First-principles data

| crystal | space group | case | method | remark | result |
|---|---|---|---|---|---|
| ZrSiO4 | I41/amd | Mo on Si's site | r2SCAN with HSE06 band edges | - | zero-phonon line energy E_ZPL for capture of an electron by the defect with charge +2 3.40 eV; dFC (electron capture, initial charge state +2) 1.10 eV; mean phonon energy Eph for capture of an electron by the +2 charge state 86 meV; Huang–Rhys factor (lower bound) for electron capture in the +2 charge state 12.7; classical barrier for electron capture by multiphonon emission at a center of charge +2 1.21 eV; emission linewidth at room temperature for electron capture by the +2 charge state 0.75 eV |
| regular Si-Si bond plus O near the SiO2-on-Si(001) interface | - | 0.2 Å into the a-SiO2 from interface 2 | DFT (r2SCAN) | one site in one model; not checked against measurements | passivation energy relative to O2 molecules (negative if exothermic) with the Fermi level at Si midgap -4.21 eV; passivation reaction energy (negative if exothermic) from H2O, releasing H2, Fermi level at mid-gap of Si -1.73 eV |
| C | Fd-3m | Sn on C's site next to a vacancy of C, charge 0, spin 1, about D3d symmetry, nucleus: C with 4 C at 1.51 to 1.55 Å, 1.51 Å from the atom with the most spin, mean of 6 alike | PBEsol on HSE06 geometries | - | isotropic HFCC for ¹³C -3.48 MHz; ¹³C anisotropic hyperfine parameter b (A∥ = a + 2b) 0.47 MHz; net spin within the atom's Voronoi cell 0.002 electrons |
| bare Al(111) surface | - | N atom (bonded to 2 C and Ti, and to Al of the surface; one of 2 alike) of intact adsorbed Ti(NMe2)4, 0.91 nm⁻² coverage | RPBE ΔSCF on r2SCAN+rVV10 geometries | its lab check passed, but had no case like this; partly dissociated, with a bond stretched by over 18% | N 1s core-level binding energy relative to EF (calibrated against one experimental peak) 398.58 eV |